{"formula": "reactant complex of the gas-phase abstraction MoH2(EtCp)2 + OH → MoH2(cyclo[C(CH2CH2)CHCHCHCH])(EtCp) + H2O", "case": "spin multiplicity 2", "xc": "r2SCAN-D4//ωB97X-D3(BJ)", "remark": "not checked against measurements", "relative enthalpy at 298 K (vs. separated reactants) [kJ/mol]": -156.8}
{"formula": "exchange reaction Pt(CH₃)₂(CO)₂(g) + AlH₃(g) → PtH(CH₃)(CO)₂(g) + AlH₂(CH₃)(g)", "xc": "transition-state theory with Eckart tunneling on ωB97M-V//ωB97X-D3(BJ)", "remark": "not checked against measurements; a lower saddle may exist; overstated, as the saddle lies below the reactants", "high-pressure-limit log₁₀(reaction efficiency per collision) at 100 °C": -0.8, "high-pressure-limit log₁₀(reaction efficiency per collision) at 200 °C": -1.6, "high-pressure-limit log₁₀(reaction efficiency per collision) at 300 °C": -2.1, "high-pressure-limit log₁₀(reaction efficiency per collision) at 400 °C": -2.4}
{"formula": "breaking of the Si-O bond in a cluster model of SiO₂, Si(OH)₃-OSi(OH)₂F, by HF with H₃O⁺ participation in the aqueous phase", "case": "3 additional explicit water molecules, 1 M preassociated etchant, associative pathway", "xc": "ωB97M-V/SMD//B3LYP-D4", "remark": "this method missed its lab check; the change with temperature is unreliable; a lower path may exist", "overall free-energy barrier ΔG‡ (80 °C, largest climb from the reactants or any earlier minimum) [kJ/mol]": 73.1, "common logarithm of the transition-state theory (TST) rate per bond per second with 1 molar pre-associated etchant at 80 °C": 2.1}
{"formula": "β-Si₃N₄ (0001) surface without adsorbates", "case": "surface Si atom (bonded to 3 N, and to C of the adsorbate; 0.2 Å below the adsorbate-free surface's top heavy atom) beside intact adsorbed C2H4, adsorbed at a surface density of 0.67 × 10¹⁴ per cm²", "xc": "PBEsol ΔSCF on r2SCAN+rVV10 geometries", "remark": "its lab check passed, but had no case like this; the surface is metastable, as it has a lower form", "BE(Si 2p3/2) relative to E_vac of the surface prior to adsorption (single-line experimental calibration) [eV]": 105.97, "E_B(Si 2p3/2) − E_B(substrate Si 2p3/2) [eV]": -0.76}